## monoclinic AgIBr2 (100) surface (C2/m), d_slab = 14.7 Å
r2SCAN results
electron affinity χ: 5.1 eV

## monoclinic HfGeN2O (010) surface (Cc), d_slab = 9.3 Å
LDA results
remark: doubtful: the cells may differ in a second way, such as a distortion that only some of them made, so their differences needn't come from the stated change
VBM depth below vacuum: 4.6 eV